Computed values

In6Al2O in Fm-3m, No. 225 by TM (remark: doubtful: it includes the strain energy of another functional's geometry) -> formation enthalpy 0.0 eV atom⁻¹
Au5Ge in C2/m by r2SCAN meta-GGA (remark: doubtful: it includes the strain energy of another functional's geometry) -> formation enthalpy 0.1 eV atom⁻¹
NbSn3S3Se5 in Pm, No. 6 by r²SCAN+rVV10 -> formation enthalpy -0.6 eV atom⁻¹
Cu2ZnSiS4 in Ama2, No. 40 by DFT (PBEsol) -> formation enthalpy -0.6 eV atom⁻¹
Cd3ZnSTe3 in R3m, No. 160 by r2SCAN meta-GGA -> formation enthalpy -0.6 eV atom⁻¹
Ga2Al4As3Bi3 in P3m1 by r²SCAN+D3(BJ) -> formation enthalpy -0.1 eV atom⁻¹
CsCuBr3 in P63/mmc by r2SCAN meta-GGA -> formation enthalpy -1.2 eV atom⁻¹
Ti2CoPt2CuAl2 in P-4m2, No. 115 by N12 (remark: not the ground state; doubtful: it includes the strain energy of another functional's geometry) -> formation enthalpy -0.7 eV atom⁻¹
PtWSe4 in R-3m, No. 166 by PET-OMat-S (machine-learned potential) (remark: doubtful: it includes the strain energy of another functional's geometry) -> formation enthalpy -0.3 eV atom⁻¹
BaPb3S4 in P4/mmm, No. 123 by MS0 -> formation enthalpy -0.9 eV atom⁻¹
NbV3Co4Si4 in Pm, No. 6 by PET-OMat-S (machine-learned potential) -> formation enthalpy -0.6 eV atom⁻¹
Ag2HfS2Se in C2/m, No. 12 by DFT (PBEsol) -> formation enthalpy -0.7 eV atom⁻¹
Bi2Si3Se9 in P6_3/m, No. 176 by r²SCAN+D3(BJ) -> formation enthalpy -0.3 eV atom⁻¹
AuAgCo6In4 in P3m1, No. 156 by r2SCAN meta-GGA -> formation enthalpy 0.2 eV atom⁻¹
Be2SnPbSb4 in I-4, No. 82 by HSE06 hybrid DFT (remark: doubtful: it includes the strain energy of another functional's geometry) -> formation enthalpy 0.0 eV atom⁻¹
InAl4N2Sb3 in R3m by r2SCAN meta-GGA -> formation enthalpy -0.1 eV atom⁻¹